First-principles data

compound; case; functional; remark; impurity segregation energy with respect to the substitutional position in bulk Ir (negative = attractive) [eV]
Zn at the Σ3 (112)[1-10] symmetric tilt grain boundary in fcc Ir; substituting on the most compressed Ir site, one solute atom per 0.72 nm²; r2SCAN; this method missed its lab check; 0.19